Calculated properties

Within PBEsol, C15 TaV2 (Fd-3m) (+1.6% uniaxial strain along [111], other dimensions held) is found to have a mean distance to the nearest neighbour of 2.642 Å, a shortest distance from Ta to its first shell of neighbours of 2.925 Å and a longest distance from Ta to its first shell of neighbours of 3.100 Å.

A sheet of AlN (+1.6% uniaxial strain along a shortest lattice vector, other dimensions held) was studied in PBEsol, where its mean distance to the nearest neighbour equals 1.811 Å, its height between the outermost atoms equals 0.000 Å, its shortest distance from N to its first shell of neighbours equals 1.811 Å and its longest distance from N to its first shell of neighbours equals 1.815 Å.

Within PBEsol, InGa2AsSb2 (I-4m2) (on the lattice of InGa2PSb2) is found to have a mean distance to the nearest neighbour of 2.574 Å and a mean distance from the As site to its 4 nearest neighbours of 2.498 Å.

BaIr$_{2}$B$_{2}$ (I4/mmm, #139) (in the unit cell of BaIr$_{2}$P$_{2}$) was studied in PBEsol, where its mean distance to the nearest neighbour equals 2.424 Å and its mean distance from the B site to its 4 nearest neighbours equals 2.119 Å.